Computed values

[Cu(C7H4O3)(H2O)4] (solvent: water), octahedral, doublet, ligand bound by 1 carboxyl O and 1 phenolic O; ligand, in any protonation state: salicylate | B3LYP-D4/C-PCM with no outer waters | bond length from Cu to the ligand's phenolic O: 1.899 Å | d(Cu–O_carboxyl): 1.926 angstrom | shortest Cu–OH2 bond length: 2.068 angstrom | longest Cu–OH2 bond length: 2.481 angstrom